Calculated properties

PBEsol predicts that the cubic Rh3Ga (111) surface (Pm-3m) (13.1 Å film) has an E_vac − EF of 5.04 eV.

HSE06 gives a thin film exposing the (001) face of NiAu (about 14 Å thick, with Ag for the outermost Au) (remark: doubtful) an E_vac − EF of 4.06 eV.

PBEsol gives the tetragonal Ti2TaBi (110) surface (P4/mmm) (9.8 Å film) an E_vac − EF of 4.24 eV.

HSE06 gives the tetragonal Y5NiSe4 (001) surface (I4/m) (11.4 Å film) an E_vac − EF of 3.12 eV.

HISS predicts that the (0001) surface of Ir (P63/mmc) (4.4 Å film) has an E_vac − EF of 5.62 eV. In experiments on Ir (Fm-3m), the work function is 5.67 eV (one particular crystal face).

HSE06 predicts that the (100) surface of LaFe2PN (Cmcm) (7.5 Å film) has an E_vac − EF of 3.31 eV.

PBEsol gives a (110) film of Ca2Pd2In3 (about 8 Å thick (on the ordered crystal's own axes), with Li for the outermost Ca) an E_vac − EF of 4.04 eV.

HISS gives the hexagonal TaRh3 (0001) surface (P6_3/mmc) (11.0 Å film) an E_vac − EF of 4.63 eV.